DFT results

Calculations on C10H14N8NiO2 in C2/m, no. 12 with r²SCAN+rVV10 yield a me* of 3.10 mₑ.

With r2SCAN, we obtain for GaLa2Ni3 in Fmmm, no. 69 a ⟨ε2^inter⟩ (800–2500 nm) of 43.

Calculations on B3CrO9Sr3 in R-3, no. 148 with r²SCAN+U yield a stiffness coefficient c15 of 12.5 GPa.

With r²SCAN+rVV10, we obtain for GaHgInSe4 in I-4, no. 82 a Ga 4s-band center vs. VBM (occupied states) of -7.06 eV, a 4p-projected electron count per Ga site in the occupied bands of 1.8, a 4p-projected electron count per Se site in the occupied bands of 4.6 and a Se 4p-band center vs. VBM (occupied states) of -2.24 eV.